| compound | symmetry | functional | result | measured |
|---|---|---|---|---|
| ZrTe$_{2}$Br$_{2}$ | C2/m | r²SCAN+rVV10 | conduction-band density of states effective mass 1.20 m_0; lightest principal electron mass 0.12 m_0; heaviest principal electron mass 2.73 m_0; energy separation to the next conduction band at the CBM 0.67 eV; hole density-of-states effective mass 2.76 m_0; lowest hole effective mass in any crystal direction 0.44 m_0 | - |
| lithium hexahydridoplatinate(IV) | Fm$\bar{3}$m | r2SCAN | E$_{form}$ -0.42 eV atom⁻¹ | - |
| Li2MgTiO4 | I-4 | r2SCAN | calculated band gap E$_{g}$ 5.65 eV | - |
| NiRuBe2 | Fm-3m | PBEsol | ρ(300 K) 9.9 μΩ·cm | - |
| CsTh$_{2}$S$_{6}$ | Immm | r²SCAN+rVV10 | width of the photon-energy interval showing hyperbolic behaviour 1.62 eV; chroma C* 10; lightness index L* 57; a* (+ red, − green) 1; CIELAB yellow-blue coordinate b* 10; plasma energy (minimum over polarisation directions) 0.05 eV | - |
| Cs$_{4}$ZrTe$_{3}$Se | Pnma | r²SCAN+rVV10 | E$_{form}$ -1.37 eV atom⁻¹ | - |
| Ra$_{2}$YBiO$_{6}$ | Fm$\bar{3}$m | r2SCAN | V/N 16.4 Å³ per atom | - |
| ZrB$_{6}$ | Pm$\bar{3}$m | r2SCAN | maximum on-site magnetic moment 0.89 Bohr magnetons; magnetisation μ$_{0M}$ 0.00 T; energetic preference for ferromagnetism over the lowest-lying alternative ordering -104 meV per magnetic atom | - |
| ZrNI | R-3m | r²SCAN+rVV10 | mass per unit volume 6.10 g cm⁻³; cohesion energy 5.73 eV atom⁻¹ | ZrNI (FeOCl type, Pmmn): density 5.31 g/cm³ (X-ray density, X-ray powder diffraction) |
| HfSeS$_{2}$ | P2$_{1}$/m | HSE06 | calculated band gap E$_{g}$ 1.67 eV | - |
| K$_{2}$LiCu$_{2}$S$_{3}$ | Amm2 | r2SCAN | E$_{form}$ -0.88 eV atom⁻¹ | - |
| AsSeI | Pnma | HSE06 | calculated smallest direct band-gap energy E$_{g}$,dir 1.77 eV | - |